DFT results

With LAK on r²SCAN geometries, we obtain for an O atom (bonded to 2 In and 2 Zn; 2.78 Å from the defect) at an O vacancy (charge 0; the missing O was bonded to 1 In and 3 Zn; nearest metals Zn at 1.4 Å, Zn at 1.8 Å, Zn at 1.9 Å, In at 2.3 Å and Zn at 3.0 Å) in amorphous indium-zinc oxide (1:1 In:Zn) (remark: such values missed their lab check; a learned potential made the glass) an oxygen-17 quadrupolar coupling C_Q of 2.09 MHz.